First-principles data

ωB97M-V/SMD//B3LYP-D4 run on the aqueous cleavage of the Si-O bond of Si(OSiH3)F2-OSiH3 (a cluster model of SiO2) by water (helped by H2PO4⁻), 3 further explicit waters, etchant at 1 mol/L, associative path (remark: this method missed its lab check; the change with temperature is unreliable) finished: free energy of activation ΔG_act (80 °C, max. rise from reactants or any prior minimum) = 52.3 kJ/mol, log10 of the reaction rate per bond in 1/s from the Eyring equation at 80 °C with 1 M etchant = 5.1, free energy of activation ΔG_act (160 °C, max. rise from reactants or any prior minimum) = 69.2 kJ/mol, log10 of the reaction rate per bond in 1/s from the Eyring equation at 160 °C with 1 M etchant = 4.6